* Cd3HgS2Se2 (P3m1): Stillinger-Weber (force field) Voigt–Reuss–Hill shear modulus 31.69 GPa, Young's modulus E in the Hill approximation 80.15 GPa, elastic tensor component C11 101.5 GPa, elastic tensor component C12 36.05 GPa, elastic tensor component C13 32.53 GPa, elastic tensor component C33 105.9 GPa